Simulation summary

TiO<sub>2</sub> in non-crystalline form, one H2O molecule | r2SCAN+rVV10 (remark: not checked against measurements; a learned potential made the glass; for the intact gas, which may also react with the glass; in some cells the gas reacts beyond the saddle, or a lower path may be missing, or the gas only turns or shifts at the saddle) | activation energy for permeation, from the gas phase to the top of the easiest path through the glass (median of 5 cells): 1.40 eV | permeation activation energy E<sub>P</sub> including zero-point energy (highest point of the easiest path across the glass, gas-phase reference, 5-cell median): 1.53 eV | median migration energy E<sub>m</sub> of 5 model cells (deepest site to the peak of the lowest-barrier path across the glass): 2.13 eV | median ZPE-corrected diffusion barrier over 5 cells, from the most stable site to the highest point of the easiest path through the amorphous network: 2.09 eV
4H-SiC, Ta interstitial defect, net spin 1 μB at charge 0 and 0 μB at charge -1 | DFT-r2SCAN (remark: this method missed its lab check) | charge-state transition level (0/-) referenced to the VBM: 2.34 eV | charge-state transition level (0/-) under the CBM: 0.26 eV
CsCl-type RhBe, averaged over orientations, single crystal with fully diffuse surfaces | PBEsol + a Boltzmann size-effect model (remark: not checked against measurements; its bulk resistivity comes from a calculation that missed its lab check) | film resistivity ρ at t = 5 nm, T = 295 K: 11.0 μΩ cm | film resistivity ρ at t = 10 nm, T = 295 K: 8.52 μΩ cm | film resistivity ρ at t = 20 nm, T = 295 K: 7.18 μΩ cm | film resistivity ρ at t = 50 nm, T = 295 K: 6.40 μΩ cm
strontium–mercury neutral-atom pair in isolation, lowest electronic state found, head-on collision, by centre-of-mass energy | scalar-relativistic ωB97M-V (remark: not checked against measurements) | minimum internuclear distance at a collision energy of 1000 eV: 0.724 Å | minimum internuclear distance at a collision energy of 3000 eV: 0.526 Å
H at an interstitial site in amorphous In-Ga oxide (In:Ga = 2:1 at. ratio), charge -1, with H bonded to In at 1.87 Å, In at 1.99 Å, In at 2.43 Å, and 2.40 Å from the nearest O | DFT-r2SCAN (remark: a learned potential made the glass; this method's wavenumbers just missed their lab check) | highest harmonic wavenumber of H: 1420 cm^-1 | Bader charge of the hydrogen atom: -0.47 e
H atom transfer from adsorbed Ta(CH<sub>3</sub>)<sub>2</sub> to the Si-terminated TaSi<sub>2</sub>(10-12) surface, leaving Ta(CH<sub>2</sub>)(CH<sub>3</sub>)* | rev-vdW-DF2 (remark: this method puts whole depositions too far uphill) | reaction energy at infinite separation of the adsorbed species: -0.38 eV
H<sub>2</sub> on the (0001) surface of ruthenium precovered with 9.8 CO species per nm², 1.02 nm² cell | rev-vdW-DF2 (remark: this method missed its lab check on clean surfaces) | adsorbate binding energy (negative = attractive): -0.40 eV
ligand substitution [Zn(H<sub>2</sub>O)<sub>6</sub>]²⁺ + CN⁻ ⇄ [Zn(CN)(H<sub>2</sub>O)<sub>5</sub>]⁺ + H<sub>2</sub>O in aqueous medium, ligand, in any protonation state: cyanide | ωB97M-V/SMD//B3LYP-D4 with 12 explicit outer waters plus a DLPNO-CCSD(T) correction found without them (remark: the same calculation in ωB97M-V/SMD missed its lab check; the method's mean absolute error on like measurements is 2.3 log units) | log10 of the complex formation constant at 25 °C: 7.8
C in place of one Nb atom in the top plane of the Nb(110) surface, C relaxes off the site | r2SCAN+rVV10 on rescaled rev-vdW-DF2 geometries (remark: the same calculation in rev-vdW-DF2 missed its lab check on pure metals) | substitutional defect formation energy (μ_C from gaseous CH<sub>4</sub> minus 2 H<sub>2</sub>, μ_Nb from bulk solid Nb): 1.53 eV | segregation energy E<sub>seg</sub> with respect to the same type of site at a depth of 4.6 Å (negative if this site is favoured): -1.60 eV
cubic AlAs, Sr atom occupying an Al lattice site, with the pure elements as reservoirs | rev-vdW-DF2 with HSE06 band edges (remark: not converged with the cell's size; not checked against measurements) | formation energy with the Fermi level at midgap: 1.39 eV | stable charge state q at midgap E<sub>F</sub>: 0.00 e
H⁻ production by DEA to gas-phase SiHFBrI with SiFBrI as the neutral fragment | B2GP-PLYP-D3(BJ)//ωB97X-D3(BJ) (remark: not checked against measurements) | 0 K thermochemical threshold energy: 3.19 eV
SiBr<sub>4</sub>/Si(100)-p(2×2), clean surface with buckled dimers, coverage 0.85 per nm², intact | r2SCAN+rVV10 (remark: at best metastable, as a reacted form is lower in r2SCAN+rVV10) | substrate deformation energy E<sub>def</sub>,sub: 0.03 eV | adsorbate deformation energy: 0.02 eV | interaction term of the adsorption energy, with adsorbate and surface in their deformed geometries: -0.59 eV | nonlocal correlation contribution to the adsorption energy (dispersion): -0.36 eV | zero-point energy change upon adsorption (ΔZPE): 0.01 eV | highest harmonic wavenumber of the adsorbate: 494 cm^-1
antimony–cesium neutral-atom pair in isolation, lowest electronic state found, spin-unrestricted | scalar-relativistic PBE0 (remark: unlike r2SCAN's) | excess of α over β electrons at an interatomic distance of 0.6 Å: 2 | excess of α over β electrons at an interatomic distance of 0.9 Å: 2
HfO<sub>2</sub> in non-crystalline form, one Ar atom, at one cell's lowest site, centred 2.24 Å from the nearest atom of the undisturbed glass, closest contact Ar to O 2.58 Å | rev-vdW-DF2 on r2SCAN+rVV10 geometries (remark: not checked against measurements; a learned potential made the glass) | solution energy (relative to the free gas, negative if bound): 1.59 eV
gaseous CoCp(N2), name: (cyclopentadienyl)(dinitrogen)cobalt | ωB97M-V//ωB97X-D3(BJ) | energy change of the cation on relaxation from the neutral geometry: -0.18 eV
CoCl<sub>2</sub> (10-14) surface, reaction Co* + 2 Cl* + 2 HI(g) → Co vacancy + CoI2(g) + 2 HCl(g) at a top Co atom (originally bonded to 5 Cl), 1.49 nm² cell | ωB97M-V//r2SCAN+rVV10 (remark: r2SCAN+rVV10 missed its lab check on which materials etch) | overall reaction energy, normalized per atom removed: 2.79 eV
amorphous mixed oxide of indium, gallium and zinc in the atomic proportions 5:1:6, In atom (with a share of the trapped electrons; neighbours O at 2.10, 2.29 and 2.31 Å; nearest metal In at 3.26 Å; 1.68 Å from the defect) at an O vacancy holding one H (charge -1; as H on metal; the missing O was bonded to 1 In, 1 Ga and 1 Zn; nearest metals In at 1.7 Å, In at 2.0 Å, In at 2.3 Å, Zn at 2.3 Å and Zn at 3.7 Å) | DFT-r2SCAN (remark: not checked against measurements; a learned potential made the glass; the structure isn't a minimum in HSE06; metals trap two of the electrons, and in HSE06 such forms are almost never as stable as charge +1; without the cell's charged background, about 0.2 eV higher per unit of positive charge; with the core hole its sign may differ) | In 1s binding energy shift without final-state effects, relative to the In average in the defect-free film: 0.45 eV | In 1s BE shift (initial state only, same atom, defective minus pristine): 0.10 eV
an N vacancy near the interface of SiO2 on the polar faces of GaN, 1.3 Å into the GaN from interface 1, the Ga face, (0001), of GaN against SiO2, at a site bonded to 4 Ga | DFT-r2SCAN (remark: one site in one model; a metastable level in HSE06; the defect moves or rebonds away from this site; includes a wider rearrangement of the stack; not converged with the cell's size; the same calculation in HSE06 missed its lab check) | energy of the +3/+2 transition level relative to the valence-band edge of GaN: 1.46 eV | energy of the +2/+1 transition level relative to the valence-band edge of GaN: 0.99 eV
gas-phase dissociation SiMe3(OCH2CF3) → SiMe3 + OCH2CF3 | PBE0-D3(BJ)//ωB97X-D3(BJ) (remark: not checked against measurements) | BDE(0 K): 4.85 eV
CsCl-type NiAl(110) roughened by a two-layer-high mound of about one monolayer of its own atoms, 93 Å² surface cell | DFT-r2SCAN (remark: not checked against measurements) | fraction of reflected electrons with conserved in-plane wavevector: 0.30 | electron band-switching probability on reflection: 0.14
amorphous phase of InGaZnO<sub>4</sub> (270 K/ps quench), O atom (bonded to 2 In and 1 Zn; 3.22 Å from the defect) at interstitial H (charge -1; as H on metal; nearest metals In at 1.8 Å, Zn at 2.0 Å, Zn at 2.5 Å, Ga at 3.2 Å and Zn at 3.2 Å) | DFT-r2SCAN (remark: not checked against measurements; a learned potential made the glass; usually not the lowest form at this charge; includes a lasting rearrangement of the glass; without the cell's charged background, about 0.2 eV higher per unit of positive charge; with the core hole its sign may differ) | O 1s binding energy shift without final-state effects, relative to the O average in the defect-free film: -0.78 eV | O 1s BE shift (initial state only, same atom, defective minus pristine): -0.29 eV
gaseous Mn(CO)3⁻, triplet, anion of: tricarbonylmanganese | ωB97X-D3(BJ) (remark: a ground state's spin is unsure) | net atomic charge of manganese in the Hirshfeld scheme: -0.12 e | lowest carbonyl ligand Hirshfeld charge q(CO): -0.32 e | highest sum of the C and O Hirshfeld charges within one carbonyl ligand: -0.28 e | Hirshfeld ρ<sub>s</sub>(Mn): 2.54 | lowest Hirshfeld spin population among the carbonyl ligands: -0.40 | Hirshfeld spin pop. per CO ligand (max): -0.07
bare Mo(110), surface Mo atom (bonded to 10 Mo, and to Cl and Mo of the adsorbate; 0.1 Å above the adsorbate-free surface's top heavy atom) beside the adsorbed product of the step MoO2Cl* → MoO2* + Cl* (earlier: MoO2Cl2 dissociates at its bond to Cl), coverage 0.89 per nm² | r2SCAN ΔSCF on r2SCAN+rVV10 geometries (remark: its lab check passed, but had no case like this; the product may have lower forms) | Mo 3d5/2 BE (vs. E<sub>F</sub>, one-point calibration to experiment): 227.85 eV | Mo 3d5/2 relative binding energy (substrate line set to zero): -0.05 eV | initial-state component of the Mo 3d5/2 binding energy shift with respect to the substrate line: 0.07 eV | final-state component of the Mo 3d5/2 CLS (referenced to the substrate line): -0.12 eV
dried a-SiO<sub>2</sub> slab with a free OH coverage of 1.4 nm⁻² and strained Si exposed at the surface, C atom (bonded to 2 C and N) of intact adsorbed aniline, coverage 0.69 per nm² | PBEsol ΔSCF on r2SCAN+rVV10 geometries (remark: its lab check passed, but had no case like this; one small patch, and a learned potential made the glass; the surface is metastable, as it has a lower form) | C 1s BE (vs. E<sub>vac</sub> of the adsorbate-free surface, one-point calibration to experiment): 292.14 eV
Br atom transfer from adsorbed SiH<sub>3</sub>Br to the Si-terminated NbSi<sub>2</sub>(10-12) surface, leaving SiH<sub>3</sub>* | RPBE//rev-vdW-DF2 (remark: it probably has a faster way to split) | E<sub>a</sub> from the adsorbed reactant: 0.14 eV | transition-state level on the energy profile, with the gas-phase reactant as zero: -0.09 eV
splitting of adsorbed Ta(NH<sub>3</sub>)Br<sub>2</sub> into adsorbed Ta(NH<sub>2</sub>)Br<sub>2</sub> and one hydrogen adatom on the nitrogen-terminated (10-11) plane of epsilon-phase TaN | RPBE//rev-vdW-DF2 (remark: this method puts whole depositions too far uphill) | reaction energy at infinite separation of the adsorbed species: -1.18 eV
near-interface O vacancy in the nitrided SiO<sub>2</sub>/4H-SiC system on the polar (0001) and (000-1) faces, 4.3 Å into the amorphous SiO2 from interface 2, the C face, (000-1), of 4H-SiC against nitrided SiO2, at a site bonded to 2 Si | DFT-HSE06 (remark: one site in one model; not converged with the cell's size; this method missed its lab check) | position of the +2/0 charge transition level relative to the valence-band maximum of 4H-SiC: 0.21 eV | E<sub>CBM</sub> − ε(+2/0) in 4H-SiC: 2.93 eV | (+2/0) charge transition level above the a-SiO<sub>2</sub> VBM: 2.52 eV | thermodynamic transition level (+2/0), energy below the conduction band minimum of amorphous SiO<sub>2</sub>: 4.95 eV
amorphous mixed oxide of indium, gallium and zinc in the atomic proportions 3:1:2, O atom (bonded to 4 Zn; 3.43 Å from the defect) at an O vacancy (charge 0; the missing O was bonded to 2 In and 2 Zn; nearest metals Zn at 1.7 Å, In at 2.0 Å, Zn at 2.3 Å, In at 2.5 Å and In at 3.2 Å) | LAK on r2SCAN geometries (remark: such values missed their lab check; a learned potential made the glass; it may ionize in a larger cell) | ¹⁷O C_Q: -2.38 MHz
O-vacancy defect near the interface of an amorphous HfO<sub>2</sub> film on amorphous In<sub>2</sub>O<sub>3</sub>, 6.5 Å into the amorphous In2O3 from interface 1, at a site bonded to 4 In | TASK (remark: one site in one model; the glass itself may hold the carrier; a lower structure may be missing; the same calculation in HSE06 missed its lab check) | (+2/0) charge transition level above the a-In<sub>2</sub>O<sub>3</sub> VBM: 1.97 eV
a-Ta<sub>2</sub>O<sub>5</sub> slab with 4.7 surface OH per nm², reaction Si(nPr)(OMe)3 → Si(nPr)(OMe)2* + OMe* (Si(nPr)(OMe)3 = trimethoxy(propyl)silane), 1.27 nm² cell, gas at 10 Pa | transition-state theory on HSE06-D3(BJ)//r2SCAN+rVV10 (remark: r2SCAN+rVV10 missed its lab check on sticking probabilities; one patch of a glass that a learned potential made; the slab has a lower form) | log10 of the first-order rate constant for reaction of the adsorbed species, in s⁻¹, at 250 °C: 4.1
polar Pca2₁ phase of Hf<sub>0.5</sub>Zr<sub>0.5</sub>O<sub>2</sub> with 6.25 cat.% Ga and compensating vacancies on 1.56% of O sites, (001) film at -1% biaxial strain, one quasi-random Hf15Zr15Ga2O63 cell, uniform polarization reversal through the tetragonal structure | DFT-PBEsol (remark: not checked against measurements) | energy barrier for polarization reversal: 47.0 meV per formula unit | ΔE between final and initial polarization states, E<sub>final</sub> − E<sub>initial</sub>, with dopants kept on their original sites: 35.3 meV per formula unit | spontaneous polarisation along c, taken as half the switched charge: 49.4 μC/cm²
amorphous mixed oxide of indium, gallium and zinc in the atomic proportions 3:2:1, O atom (of those within 4 Å) whose 1s level changes most at interstitial H (charge -1) | HSE06 on r2SCAN geometries (remark: such values missed their lab check; a learned potential made the glass; some sites aren't minima in HSE06; some sites include a lasting rearrangement of the glass; most sites probably have a lower form) | absolute value of C_Q(¹⁷O), averaged over 7 sites: 4.13 MHz | ¹⁷O C_Q magnitude (min of 7 sites): 2.11 MHz | maximum magnitude of the ¹⁷O quadrupolar coupling constant C_Q over 7 sites: 7.07 MHz | 1σ scatter of absolute ¹⁷O C_Q values over 7 sites: 1.80 MHz